Calculated properties

MACE-MPA-0 (machine-learned potential) run on GeSb2S4, 2D sheet finished: lowest zone-centre optic mode frequency (negative when imaginary) = 36.51 cm-1
PET-OMat-S (machine-learned potential) run on Mn2Fe5Ni [Amm2] finished: lowest zone-centre optic mode frequency (negative when imaginary) = 128.1 cm-1
MACE-MPA-0 (machine-learned potential) run on InGaScAs3 [I4mm] finished: lowest zone-centre optic mode frequency (negative when imaginary) = 37.30 cm-1
PBEsol run on rutile GeO2 [P42/mnm] finished: lowest zone-centre optic mode frequency (negative when imaginary) = 148.6 cm-1
GFN1-xTB (tight binding) run on ordered InP0.25As0.75 [Pmm2], under biaxial strain of +2.4% in the (001) plane finished: lowest zone-centre optic mode frequency (negative when imaginary) = 21.59 cm-1
PBE+D3 run on Ba2Ag2PAs [P-6m2] finished: lowest zone-centre optic mode frequency (negative when imaginary) = 64.09 cm-1
r²SCAN+rVV10 run on boron oxide (B2O3) [R-3c] finished: lowest zone-centre optic mode frequency (negative when imaginary) = 42.85 cm-1
PBEsol run on tetragonal barium titanate [P4mm] finished: lowest zone-centre optic mode frequency (negative when imaginary) = -110.6 cm-1